With transition-state theory on rev-vdW-DF2//r2SCAN+rVV10, we obtain for (cyclopentadienyl)tris(dimethylamido)hafnium adsorbed on a full inhibitor layer of methanesulfonic acid (bound by MeSO3H + OH* → CH3SO3* + H2O; 3.4 per nm²) on amorphous SiO$_{2}$ surface with an OH density of 4.1 nm⁻² (surface cell area 1.45 nm², p = 10 Pa) (remark: not checked against measurements; one patch of a glass that a learned potential made; the slab has a lower form; with estimated vibrations) a log10(θ) at adsorption-desorption equilibrium for the intact molecule, 250 °C, reactions ignored of -9.6.

With r2SCAN+rVV10 with HSE06 band edges, we obtain for a Se substitutional on As in indium monoarsenide (InAs) (optimal growth conditions for doping, Se at -1.31 eV and As at -0.72 eV on a chemical-potential scale where the pure elements are 0) (remark: not checked against measurements) a formation energy E$_{f}$ of the defect with charge +1 for a Fermi level at the top of the valence band of -0.52 eV and an energy of defect formation with the Fermi level at the gap centre of -0.30 eV.

With PBEsol ΔSCF on r2SCAN+rVV10 geometries, we obtain for a surface Al atom (bonded to 6 Al, and to N of the adsorbate; 0.6 Å above the adsorbate-free surface's top heavy atom) beside the adsorbed product of the step Hf(NMe2)4 → Hf(NMe2)3* + NMe2* on bare (111)-oriented aluminum surface (0.91 nm⁻² coverage) (remark: its lab check passed, but had no case like this; the product may have lower forms) a binding energy of the Al 2p3/2 photoemission line (zero at the Fermi level, calibrated using one measured line) of 72.80 eV and an Al 2p3/2 core-level shift with respect to the substrate line of 0.15 eV.

With DFT (r2SCAN), we obtain for a Ga atom (bonded to 4 O; 3.55 Å from the defect) at an O vacancy (charge +2; the missing O was bonded to 2 In and 1 Zn; nearest metals Zn at 2.0 Å, In at 2.1 Å, In at 2.3 Å, Zn at 2.7 Å and Zn at 3.1 Å) in InGaZnO$_{4}$ in the amorphous phase (remark: such values missed their lab check; a learned potential made the glass) a quadrupole interaction constant C_Q of the ⁷¹Ga nucleus of 10.1 MHz and a η (EFG) of 0.55.

With ωB97M-V/SMD//B3LYP-D4, we obtain for Ge-O bond breaking by Cl⁻(aq) in GeO$_{2}$ modeled as a Ge(OH)$_{3}$-OGe(OH)$_{3}$ cluster (microsolvated by 3 extra waters, 1 mol/L etchant, associative route) (remark: this method missed its lab check) a gas-phase electronic term ΔE‡_gas of the Gibbs energy of activation at 25 °C of 83.7 kJ mol⁻¹, a continuum solvation contribution to the Gibbs energy of activation at 25 °C of -7.3 kJ mol⁻¹, a ΔZPE‡ at 25 °C of -3.4 kJ mol⁻¹, a thermal enthalpy contribution to the Gibbs free energy of activation at 25 °C of -0.3 kJ mol⁻¹ and an activation entropy term −TΔS‡ at 25 °C of -1.3 kJ mol⁻¹.

With hybrid DFT (HSE06), we obtain for a Ni substitutional on Si in 4H-carborundum (4H polytype, charge -2, spin 1, on the hexagonal site of Si, about C3v symmetry, nucleus: Ni with 4 C at 2.01 to 2.03 Å, part of the defect and with the most spin) (remark: transition-metal guests' couplings missed their lab check; much of the isotropic part may be the PAW potential's error; the orbital term is left out, and may be large) an isotropic ⁶¹Ni hyperfine interaction of 35.5 MHz.

Calculations on dissociation of adsorbed C$_{2}$H$_{2}$ into 2 adsorbed CH on Ir(211) with harmonic transition-state theory on RPBE//rev-vdW-DF2 yield a log10 of the forward rate constant in s⁻¹ at 200 °C of 2.3, a log10 of the forward rate constant in s⁻¹ at 300 °C of 4.2, a log10 of the forward rate constant in s⁻¹ at 400 °C of 5.6, a base-10 logarithm of the per-site reverse rate constant in s⁻¹ at 300 °C and unit coverages of 0.5 and a log10 of the reactive sticking probability at 300 °C of 0.0.

Calculations on the gas-phase reaction AlH3 + H2S → AlH2(SH) + H2 with transition-state theory on r2SCAN-D4//PBE0-D3(BJ) (remark: not checked against measurements; the barrier from the reactants' complex may be much higher) yield a log10 of the rate per molecule in s⁻¹ at a co-reactant partial pressure of 100 Pa and 200 °C of 6.3, a log10 of the rate per molecule in s⁻¹ at a co-reactant partial pressure of 100 Pa and 300 °C of 5.9 and a log10 of the rate per molecule in s⁻¹ at a co-reactant partial pressure of 100 Pa and 400 °C of 5.6.

Calculations on substitutional Au in germanium (Ge) (spin state with total moment 0 μB for defect charge -1 and 1 μB for defect charge -2) with DD-r2SCAN (remark: the spin is unsure; such barriers missed their lab check, and real ones can be far lower) yield a ΔE$_{b}$ for electron capture, q = -1 (classical, from potential energy curves along the configuration coordinate) of 0.00 eV, a Marcus activation energy for electron capture by the defect in charge state -1 of 0.00 eV and a hole capture barrier from Marcus theory (initial charge state -2) of 0.94 eV.

With hybrid DFT (HSE06), we obtain for a B substitutional on O in monoclinic zirconium oxide (Wyckoff 4e, neighbour shell 3 × Zr + 1 × O, d$_{avg}$ = 2.21 Å) (remark: an unsure finite-size correction; the host's gap may be too narrow) a (+3/+5) charge transition level above the VBM of 3.43 eV and a (+3/+5) charge transition level below the CBM of 1.84 eV.

With DFT (r2SCAN), we obtain for silicon-on-scandium-site plus scandium monovacancy pair in scandium monosilicide (ScSi) (Cmcm) (remark: this method missed its lab check on diffusion in compounds; its lowest form is 2 × Sc vacancy plus Si interstitial; a lower path may exist) a migration barrier along the b axis relative to the lowest metastable state on the path of 1.99 eV, a saddle-point energy relative to the unreconstructed defect, along b of 2.04 eV, a c-axis migration barrier of 1.78 eV, a Q∥c (formation plus migration), stoichiometric crystal at 300 °C of 6.60 eV, a migration barrier along the c axis relative to the lowest metastable state on the path of 1.66 eV and an E$_{TS}$ for migration along [001], with the unreconstructed defect as the energy zero of 1.72 eV.

With r2SCAN+rVV10, we obtain for a shorted capacitor of wurtzite Al0.67Sc0.33N (0001) between Ti-ended TiN(111) electrodes (8 cation planes thick, ordered alloy with zigzag chains of the rarer cation, at +1% biaxial strain, rock-salt TiN strained to fit the film, abrupt single-domain model, planes counted from the interface that the polarization points away from) (remark: not checked against measurements) an average cation Bader charge in cation layer 7 of 2.23 e and an average cation Bader charge in cation layer 8 of 1.74 e.